First-principles data

GGA-PBEsol gives AlCu7Ni6 [#38] a density of states within about 0.4 eV of the Fermi energy of 0.939 states/eV per atom, an electron spin polarization in an energy window around EF of -7.65 % and a largest single-site spin moment (m_max) of 0.220 μB.

EAM (force field) gives Cu3NiPt [#44] a G_VRH of 57.51 GPa, an E_VRH of 153.9 GPa, a Poisson's ratio (Voigt–Reuss–Hill average) of 0.338, a longitudinal sound velocity vl (polycrystalline) of 4.329 km/s, an aggregate shear-wave velocity VS of 2.139 km/s and a Debye temperature from elastic constants of 314.6 K.